DFT results

DFT-r2SCAN predicts that Ca$_{2}$Ag$_{3}$ZnGa$_{4}$ (P$\bar{4}$m2) has an unscreened intraband plasma energy of 6.23 eV, a lowest principal unscreened plasma frequency of 5.52 eV, a lowest volume plasmon energy E$_{p}$ of 11.55 eV, a plasmonic figure of merit −ε′/ε″ at 633 nm of 1.1, a solar absorptance α$_{s}$ (opaque) of 26 % and a luminous transmittance T$_{lum}$ for a 10 nm thin film of 36 %.
DFT-HSE06 gives Cs$_{2}$ZnBr$_{4}$ (P2$_{1}$/m) a calculated minimum direct energy gap of 5.02 eV and a calculated band gap with SOC of 4.94 eV.
DFT-r2SCAN gives ZrRh$_{2}$Si$_{2}$ (I4/mmm) a real permittivity ε′ at 633 nm of -1.1 and an imaginary part of the dielectric constant at a wavelength of 633 nm of 20.
DFT-r2SCAN gives LaYRhPt (Amm2) an average Bader volume per La atom of 21.2 Å^3, an average Bader volume per Y atom of 15.9 Å^3, an average Bader volume per Rh atom of 26.6 Å^3 and an average Bader volume per Pt atom of 28.2 Å^3.
DFT-HSE06 gives Ti$_{2}$GeSi$_{3}$ (C222$_{1}$) a calculated VBM–CBM gap of 0.00 eV.
DFT-HSE06 predicts that Ba$_{2}$GeSbAs (P2$_{1}$/m) has a calculated band gap with SOC of 0.00 eV.
DFT-r2SCAN gives Hf$_{4}$C$_{2}$AsS (P$\bar{6}$m2) an average volume per atom of 15.3 Å^3/atom.
DFT-r2SCAN gives TaCoAu (Cmcm) a bulk modulus of 194 GPa.
r²SCAN+rVV10 gives Li$_{3}$Pa$_{3}$Se$_{8}$ (R$\bar{3}$m) a saturation magnetic polarisation J$_{s}$ of 0.061 T and a spin polarization ratio at the Fermi level of 100 %.
r²SCAN+rVV10 predicts that Na$_{3}$Sr$_{3}$Sb$_{2}$As (P$\bar{6}$2m) has a formation energy of -1.03 eV per atom.
r²SCAN+rVV10 predicts that CrAsS3 (Pnma) has a conduction-band effective mass along b of 0.19 m₀, an electron mass parallel to the c-axis of 4.1 m₀ and an electron effective mass m$_{e}$* along the a direction of 8.3 m₀.
r²SCAN+U gives ZrMoO$_{4}$ (I4$_{1}$/amd) a mean Bader charge on zirconium atoms of 2.72 e, a mean Bader charge on molybdenum atoms of 2.38 e and a mean Bader charge on oxygen atoms of -1.27 e.
DFT-r2SCAN gives Ir$_{2}$CoGa (Fm$\bar{3}$m) a plasma frequency ω$_{p}$ of 4.91 eV, a r.m.s. Fermi speed of 3.16 ×10⁵ m/s, a ρλ of 11.6 ×10⁻¹⁶ Ω m² and a spin polarisation of the current of 84 %.
r²SCAN+U gives Tl$_{2}$NiAsF$_{6}$ (P$\bar{1}$) a mean Bader charge on thallium atoms of 0.85 e, a mean Bader charge on nickel atoms of 1.50 e, a mean Bader charge on arsenic atoms of 1.40 e and a mean Bader charge on fluorine atoms of -0.77 e.
DFT-r2SCAN predicts that Au$_{2}$InGa$_{3}$ (P$\bar{1}$) has an average Bader volume per Au atom of 24.0 Å^3, an average Bader volume per In atom of 19.5 Å^3 and an average Bader volume per Ga atom of 16.3 Å^3.
DFT-r2SCAN predicts that YAg$_{2}$GeSe$_{4}$ (Cm) has a ρ$_{calc}$ of 6.26 g/cm^3.
r²SCAN+rVV10 predicts that RbCeCdTe$_{3}$ (Cmcm) has a per-atom electron population of the occupied Rb(4p) states of 6.0, a Rb 4p-band center vs. VBM (occupied states) of -11.60 eV, a per-atom electron population of the occupied Ce(5d) states of 1.9, a per-atom electron population of the occupied Ce(4f) states of 1.3, a Ce 4f-band center vs. VBM (occupied states) of -0.16 eV and a per-atom electron population of the occupied Cd(4d) states of 10.
r²SCAN+rVV10 gives La$_{4}$GaBiN (Cmcm) a PDOS(E$_{F}$) of nitrogen 2p orbitals per eV per atom of N of 0.086.
r²SCAN+rVV10 shifted to the HSE06 gap gives AgSbBr4 (C2/c) a lowest photon energy with direct absorption coefficient α$_{dir}$ ≥ 1 μm⁻¹ of 2.91 eV, a calculated E$_{onset}$ − E$_{g}$ of 0.14 eV, a lowest photon energy with direct absorption coefficient α$_{dir}$ ≥ 10 μm⁻¹ of 3.22 eV, an absorption coefficient at 589 nm from direct transitions of 0.00 per μm and an ideal PCE at 0.5 μm absorber thickness (direct transitions only) of 5.3 %.
DFT-r2SCAN predicts that TlSO3Cl (R-3m, No. 166) has a modulus of the chlorine nuclear quadrupole coupling e²Qq/h of 55.1 MHz, a highest zero-field quadrupole resonance frequency of the Cl nuclei of 27.5 MHz, an EFG tensor eigenvalue V$_{zz}$ for O of 12.5 ×10²¹ V/m², an O-site field-gradient asymmetry parameter of 0.38, a modulus of the oxygen nuclear quadrupole coupling e²Qq/h of 7.76 MHz and a highest zero-field quadrupole resonance frequency of the O nuclei of 2.27 MHz.
DFT-HSE06 predicts that InVF$_{6}$ (R$\bar{3}$) has a calculated minimum direct energy gap of 3.77 eV.
r²SCAN+rVV10 predicts that CsDyZnSe3 (Cmcm, No. 63) has an EFG tensor eigenvalue V$_{zz}$ for Cs of 5.66 ×10²¹ V/m², a Cs-site field-gradient asymmetry parameter of 0.45, a modulus of the cesium nuclear quadrupole coupling e²Qq/h of 0.470 MHz, a highest zero-field quadrupole resonance frequency of the Cs nuclei of 0.099 MHz, an EFG tensor eigenvalue V$_{zz}$ for Zn of -3.77 ×10²¹ V/m² and a Zn-site field-gradient asymmetry parameter of 0.20.
r²SCAN+rVV10 predicts that SrZnSb (C2/m) has a conduction-band effective mass along b of 0.25 m₀, an effective mass of electrons at an angle of 6° to the crystallographic a axis of 0.33 m₀ and a conduction-band effective mass at 6° from the normal to the (001) plane of 2.5 m₀.
DFT-r2SCAN predicts that CaLaCuS3 (Pnma) has an elastic tensor component C$_{11}$ of 129 GPa, an elastic tensor component C$_{12}$ of 29.9 GPa, an elastic tensor component C$_{13}$ of 53.0 GPa, an elastic tensor component C$_{22}$ of 128 GPa, an elastic tensor component C$_{23}$ of 44.8 GPa and an elastic tensor component C$_{33}$ of 116 GPa.
DFT-r2SCAN predicts that SrZr$_{5}$N$_{7}$ (Cmcm) has an interband imaginary permittivity ε″ at 3 eV of 4.2 and an interband imaginary permittivity ε″ at 5 eV of 8.5.
r²SCAN+U+rVV10 gives LiV2F10·2H2O (P1) an average volume per atom of 10.3 Å^3/atom.
DFT-r2SCAN predicts that SrZn$_{2}$InGa (Imm2) has a bulk modulus of 56 GPa.
DFT-r2SCAN gives YMg$_{4}$Pt$_{2}$ (P4$_{2}$/mnm) (remark: metallic, and in good metals electrons carry most of the heat) a ratio of bulk to shear moduli (K/G) of 2.77, a speed of sound (longitudinal) of 3.95 km/s, a v$_{t}$ of 1.95 km/s, an average elastic wave velocity v$_{m}$ of 2.19 km/s, a Debye temperature θ$_{D}$ of 240 K and an amorphous limit of the lattice thermal conductivity of 0.59 W/mK.
DFT-r2SCAN gives Ca3Zn2Ga2 (Pbcm) a PDOS(E$_{F}$) of calcium 3d orbitals per eV per atom of Ca of 0.33, a PDOS(E$_{F}$) of zinc 3d orbitals per eV per atom of Zn of 0.007, a PDOS(E$_{F}$) of gallium 4s orbitals per eV per atom of Ga of 0.018 and a PDOS(E$_{F}$) of gallium 4p orbitals per eV per atom of Ga of 0.42.
DFT-r2SCAN gives V$_{12}$ZnSn$_{3}$ (Pmmm) a volume scaling exponent of the magnetic moment of 2.36 and a bulk modulus (K) of 119 GPa.
r²SCAN+rVV10 predicts that Sr$_{6}$P$_{2}$ON (C2/m) has a real permittivity ε′ at 633 nm of 4.4 and an imaginary part of the dielectric constant at a wavelength of 633 nm of 0.41.
DFT-r2SCAN gives KLiPdF$_{6}$ (P312) a closest Pd–F contact distance of 1.92 Å, a closest Li–F contact distance of 2.04 Å and a closest K–F contact distance of 2.63 Å.